Calculated properties

Task: estimate the PBE0-D3(BJ) on r2SCAN+rVV10 geometries result for the reaction Al-O + NH3 → Al-NH2 + H-O of one molecule with one Al-O bond in vitreous Al$_3$O$_3$N (at one 1.77 Å bond picked as typical, with the attacked Al bonded to 3 O and 1 N, and the leaving O to 3 Al at angles of 112° and 114° to the bond) (remark: a learned potential made the glass; the attacked bond doesn't fully break).
Answer: calculated HOMO–LUMO gap of the product cell at Γ 5.52 eV

Q: What does PBE0-D3(BJ) on r2SCAN+rVV10 geometries give for the reaction P-O + H2S → P-SH + H-O of one molecule with one P-O bond in glassy phosphosilicate network of composition Si$_{32}$P$_4$O$_{74}$ with 0.125 P atoms per Si (at one 1.56 Å bond picked as typical, with the attacked P bonded to 4 O, and the leaving O to 1 P and 1 Si at an angle of 153° to the bond) (remark: the glass is a bond-switching model; the highest of 2 saddles; a higher saddle may lie on the way)?
A: The calculated transition-state band gap at Γ is 7.08 eV.

Q: What does PBE0-D3(BJ) on r2SCAN+rVV10 geometries give for the reaction Zr-O + NH3 → Zr-NH2 + H-O of one molecule with one Zr-O bond in vitreous Zr$_2$Al$_2$O$_7$ (at one 2.17 Å bond picked as typical, with the attacked Zr bonded to 7 O, and the leaving O to 1 Al and 2 Zr at angles of 97° and 107° to the bond) (remark: a learned potential made the glass; the attacked bond doesn't fully break)?
A: The calculated transition-state band gap at Γ is 5.62 eV and the calculated HOMO–LUMO gap of the product cell at Γ is 5.88 eV.

Task: estimate the r2SCAN+rVV10 result for the reaction As-As + HCl → As-Cl + H-As of one molecule with one As-As bond in vitreous As$_2$Se$_3$ (at one 2.5 Å bond picked as typical, with the attacked As bonded to 2 Se and 1 As, and the leaving As to 2 Se and 1 As at angles of 89° and 101° to the bond) (remark: a learned potential made the glass; the highest of 2 saddles).
Answer: calculated transition-state band gap at Γ 1.22 eV